Calculated properties

| Compound | Space group | System | Theory | Remark | Fault energy per unit area [mJ/m²] |
|---|---|---|---|---|---|
| Ru | Fm3̄m | (111) CTB, ε⊥ = +3% (tension positive), energies as enthalpies at the resulting constant normal stress | PBEsol on r2SCAN geometries | not checked against measurements | -166 |
| Au | Fm-3m | intrinsic stacking fault on (111), under 3% compressive strain along the plane's normal, counting the work against that constant stress | PBEsol on r2SCAN geometries | not checked against measurements | 59.2 |